Simulation summary

zinc-blende GeSi [F-43m], Ca on Si's site | DD-RSH-CAM | most positive stable charge: 1 e | lowest stable charge state: -2 e
Ga dangling bond with two As and one O back-bond near the Al2O3/cation-terminated In0.5Ga0.5As(001) interface, distance into In0.5Ga0.5As from interface 1: 0.4 Å (upper cation-terminated (001) face of In0.5Ga0.5As, Al2O3 overlayer) | TASK (remark: one site in one model; shallow levels aren't counted) | stable charge state q at EF = EV (In0.5Ga0.5As): 1 e | q (EF at In0.5Ga0.5As CBM): 0.00 e
bare wurtzite ZnO(10-10), surface Zn atom (bonded to 3 O, and to Cl of the adsorbate; level with the adsorbate-free surface's top heavy atom; one of 3 alike) beside the adsorbed product of the step MoO2Cl* → MoO2* + Cl* (earlier: MoO2Cl2 dissociates at its bond to Cl), coverage 0.75 per nm² | HSE06 ΔSCF on r²SCAN+rVV10 geometries (remark: its lab check passed, but had no case like this; its calibration, in a metal, may not carry over; the product may have lower forms) | Zn 2p3/2 XPS binding energy referred to the vacuum level of the surface before adsorption and calibrated to a single measured peak: 1026.80 eV
vacancy-compensated antipolar Pbca-ZrO2 (6.25 cation% Al, 6.25 cation% Gd, 3.12% of O sites vacant), σ = 0, single SQS configuration, Zr28Al2Gd2O62 | r2SCAN meta-GGA (remark: not checked against measurements) | smallest of the three pseudocubic lattice parameters: 5.075 angstrom | pseudocubic lattice parameter bpc, with apc ≤ bpc ≤ cpc: 5.104 angstrom | maximum pseudocubic lattice parameter: 5.238 angstrom